DFT results

compound	symmetry	theory	volume per atom [Å³/atom]
PSc3Te2	I4/mmm	TM	22.8